The reaction MoO2Cl2 → MoO2Cl* + Cl* at a full inhibitor layer of (dimethylamino)trimethylsilane (bound by SiMe3(NMe2) + H* → SiC3H9* + C2H7N; 3.1 per nm²) on (-111) facet of monoclinic HfO$_2$ bearing 2.3 terminal and 2.3 bridging hydroxyl (OH) groups per square nanometer (1.31 nm² cell, gas at 10 Pa) was studied in transition-state theory on optB88-vdW//r2SCAN+rVV10 (remark: not checked against measurements; from a constrained structure, not a true saddle; in the adsorbed product the ligand only bridges to the surface; the product can fall back, so it assumes a further step that takes 1 s; the top may be a constrained point on the way into the layer; the top of the way in, as none of the reaction's own was located; with estimated vibrations), where its log10 of the net rate per site in s⁻¹, ignoring competing reactions (250 °C) equals -10.6, its log10 of the net rate per site in s⁻¹, ignoring competing reactions (400 °C) equals -11.2 and its log10 of the net rate per site in s⁻¹, ignoring competing reactions (550 °C) equals -11.5.

The reaction LaCp3 → C15H14La* + H* (by C-H scission, on the surface's metal atoms; LaCp3 = tris(cyclopentadienyl)lanthanum) at a full inhibitor layer of aniline (bound by aniline → C6H6N* + ½ H2; 4.5 per nm²) on clean (100)-oriented TiN surface (1.78 nm² cell) was studied in optB88-vdW//r2SCAN+rVV10 (remark: not checked against measurements; other bonds change too), where its transition-state energy (relative to the separated reactants) equals 2.10 eV, its shift of the transition-state energy by the inhibitor (inhibited less uninhibited surface, each at its best site) equals 2.19 eV and its reaction energy (from the separated reactants to the adsorbed products) equals 2.03 eV.

The reaction Ru(tmm)(CO)3 → Ru(tmm)(CO)2* + CO (Ru(tmm)(CO)3 = tricarbonyl(trimethylenemethane)ruthenium) at a full inhibitor layer of (dimethylamino)trimethylsilane (bound by SiMe3(NMe2) + H* → SiC3H9* + C2H7N; 2.5 per nm²) on OH-terminated α-cristobalite SiO$_2$(101) (single silanols, 4.9 OH/nm²) (1.63 nm² cell) was studied in r2SCAN+rVV10 (remark: not checked against measurements), where its transition-state energy (relative to the separated reactants) equals 2.06 eV, its activation barrier (from the adsorbed state) equals 2.53 eV, its shift of the transition-state energy by the inhibitor (inhibited less uninhibited surface, each at its best site) equals 0.95 eV, its reaction energy (from the separated reactants to the adsorbed products) equals 1.69 eV and its reaction energy (from the separated reactants to the separated products) equals 1.75 eV.

The reaction Hf(NMe2)4 → C8H23HfN4* + H* (by C-H scission; Hf(NMe2)4 = tetrakis(dimethylamido)hafnium) at a full inhibitor layer of benzenethiol (bound by PhSH → C6H5S* + ½ H2; 2.0 per nm²), less one molecule per cell, on W (110), bare (1.48 nm² cell) was studied in r2SCAN+rVV10, where its reacting C-H distance at the transition state equals 1.47 Å, its reacting H-W distance at the transition state equals 1.81 Å and its reacting C-W distance at the transition state equals 2.41 Å.

Within transition-state theory on rev-vdW-DF2//r2SCAN+rVV10, the reaction C3H7O* + H2O → iPrOH + OH* at a full inhibitor layer of isopropanol (bound by iPrOH → C3H7O* + ½ H2; 3.4 per nm²) on Cu (111), bare (1.48 nm² cell, gas at 10 Pa) (remark: r2SCAN+rVV10 missed its lab check on layers' densities and losses) is found to have a log10 of the net rate per site in s⁻¹, ignoring competing reactions (150 °C) of 1.0, a log10 of the net rate per site in s⁻¹, ignoring competing reactions (250 °C) of 2.0, a log10 of the net rate per site in s⁻¹, ignoring competing reactions (350 °C) of 2.5 and a log10 of the net rate per site in s⁻¹, ignoring competing reactions (450 °C) of 2.6.

Within optB88-vdW//r2SCAN+rVV10, tris(acetylacetonato)ruthenium adsorbed on a full inhibitor layer of aniline (bound by aniline → C6H6N* + ½ H2; 1.9 per nm²) on Ru (0001), bare (1.57 nm² cell) (remark: not checked against measurements; it binds more strongly between the inhibitors) is found to have a molecular adsorption energy (negative if bound) of -1.26 eV.